First-principles data

1. Hf5Ga2C3 in R-3m: PBEsol atomic volume 15.2 Å³ per atom
2. HT-CuCN in R3m, on the lattice of AgCN: DD-PBE0 calculated bandgap energy 4.98 eV
3. Fe4Ni2GaGe in P-4m2: PBEsol E_form -0.18 eV/atom
4. GeI3 in R-3, +3% biaxial strain in the (10-10) plane, other dimensions held: HSE06+D3 calculated minimum direct band gap 3.040 eV, strain energy Es 1.706 meV per atom, mean biaxial stress (tension positive) 0.200 GPa
5. Ir2CoPt in P4mm, spins parallel: HSE06 calculated bandgap energy 0.00 eV
6. CsCuF3 in P4/mbm: MACE-MPA-0 (machine-learned potential) arithmetic mean of the Voigt and Reuss shear moduli 16.15 GPa, Young's modulus E in the Hill approximation 39.06 GPa, C11 35.92 GPa, C12 5.38 GPa, C13 11.82 GPa, C33 95.50 GPa
7. Sc6RuTe2 in P-62m: SCAN (remark: doubtful: it includes the strain energy of another functional's geometry) E_form -0.81 eV/atom
8. Rb2CaMgSb2 in P-4m2, +1% uniaxial strain along [001]: PBEsol+D3 (remark: doubtful) orientationally averaged effective hole mass (harmonic average) 0.821 m_e
9. Ca3NdPd4 in P4/mmm: PBEsol ρ 6.745 g/cm^3, mean nearest-neighbour distance 3.003 Å, lattice parameter a 3.487 Å, unit-cell parameter c 13.97 Å, average distance from the Nd site to its 8 nearest neighbors 3.001 Å
10. Hf7AlN2 in Fm-3m, on the lattice of Ti7AlN2: BEEF-vdW near-Fermi-level density of states (DOS, window half-width ≈ 0.2 eV) 0.690 states/eV per atom, arithmetic mean of the Voigt and Reuss shear moduli 133.2 GPa, Young's modulus E in the Hill approximation 352.9 GPa, C11 561.2 GPa, C12 224.7 GPa, C44 113.8 GPa
11. CaSrSc4O8 in P-31m: MACE-MPA-0 (machine-learned potential) min. optical phonon freq. at Γ (imag. as negative) -149.3 cm^-1
12. dipotassium trisulfide (K2S3) in Cmc21, +2.4% uniaxial strain along [100], other dimensions held: HSE06 calculated minimum direct band gap 2.314 eV
13. Cu2CdSiS2Se2 in C2, +2.25% shear strain between [100] and [010]: HSE06 me* 0.18 m_e
14. Ti3MoPd2 in P-3m1, at 12 GPa: r²SCAN volumetric strain -5.839 %
15. Y2Co2CIn2 in C2/m, at 2.5 GPa: PBEsol near-Fermi-level density of states (DOS, window half-width ≈ 0.2 eV) 0.648 states/eV per atom
16. RaSb2O6 in P-31m, +3% biaxial strain in the (0001) plane, other dimensions held: SCAN0 calculated minimum direct band gap 5.010 eV